formula & system & method & remark & segregation energy from a substitutional site in bulk Ir (negative if bound) [eV] \\
\hline
Zn at the Σ3 (112)[1-10] symmetric tilt grain boundary in fcc Ir & substituting for Ir 3.7 Å from the boundary plane, one solute atom per 0.72 nm² & r2SCAN meta-GGA & this method missed its lab check & -0.16 \\